Calculated properties

Li₂Sr₂O₃ (I2₁3); HSE06; formation energy per atom: -2.24 eV per atom
Li₂BaTe₂ (Pnma); r2SCAN+rVV10; formation energy per atom: -1.53 eV per atom
Pb₂LuSbO₆ (R3); r2SCAN+rVV10; formation energy per atom: -2.12 eV per atom
LiLaMgIrO₆ (R3); r2SCAN; formation energy per atom: -2.17 eV per atom
Li2BaSnSe4 (I-42m); PBE; formation energy per atom: -1.19 eV per atom
NdCrGe3 (P63/mmc); PBE; formation energy per atom: -0.38 eV per atom
Mn₂PtTiO₆ (R3); r2SCAN+U; formation energy per atom: -1.99 eV per atom
KTh₂SbSe₃ (Cc); r2SCAN+rVV10; formation energy per atom: -1.62 eV per atom
LiTiMnH₆ (F4̄3m); r2SCAN; formation energy per atom: -0.32 eV per atom
Ti₂ReCu₂ (I4/mmm); r2SCAN; formation energy per atom: -0.33 eV per atom
EuRhAs (P6₃/mmc); r2SCAN; formation energy per atom: -1.02 eV per atom
Gd3GaO6 (Cmc21); PBE; formation energy per atom: -3.08 eV per atom
BaFe2Si2O8 (P31m); r2SCAN+U; formation energy per atom: -2.57 eV per atom
Li₂CoO₃ (Fddd); HSE06; formation energy per atom: -1.59 eV per atom
Y4Mg3Co2 (P2/m); r2SCAN; formation energy per atom: -0.10 eV per atom
Ti₅CrSb₂ (P4̄m2); r2SCAN; formation energy per atom: -0.36 eV per atom
NbSb (P63/mmc); r2SCAN; formation energy per atom: -0.20 eV per atom
Mn₄FePd₃ (I4/mmm); r2SCAN; formation energy per atom: -0.31 eV per atom
Bi₂O₃ (Iba2); r2SCAN+rVV10; formation energy per atom: -1.33 eV per atom; vs measured: Bi2O3 (P21/c): formation enthalpy = -584 kJ/mol
NaLi₂F₃ (P3̄m1); r2SCAN; formation energy per atom: -3.06 eV per atom
LiMn2O2F3 (Cmcm); r2SCAN+U; formation energy per atom: -2.56 eV per atom
MnBr₂ (Cm); r2SCAN+rVV10; formation energy per atom: -1.17 eV per atom; vs measured: MnBr2 (P-3m1): formation enthalpy = -92 kcal/mol, or -1.33 eV/atom (298 K, from Mn(s) and liquid Br2, evaluated from literature data)
K₂SrSnI₆ (R3); r2SCAN; formation energy per atom: -1.42 eV per atom
Fe₃GeN (P4̄m2); r2SCAN; formation energy per atom: 0.01 eV per atom
hexagonal Rb₂GeF₆ (P6₃mc); PBE; formation energy per atom: -2.75 eV per atom
Ni2TiTcO6 (R-3); r2SCAN+rVV10; formation energy per atom: -2.01 eV per atom
BeAuF4 (I4/mcm); r2SCAN+rVV10; formation energy per atom: -2.10 eV per atom
CdAsO₂F (P1); HSE06+D3; formation energy per atom: -1.47 eV per atom
Ca₂MnSb₂ (Ibam); r2SCAN; formation energy per atom: -0.97 eV per atom
AgMnF₃ (R3̄c); r2SCAN+U; formation energy per atom: -2.24 eV per atom
LiAgB₂O₄ (P1̄); r2SCAN+rVV10; formation energy per atom: -2.11 eV per atom
TlPb₂TaSe₅ (I4/mcm); r2SCAN; formation energy per atom: -0.58 eV per atom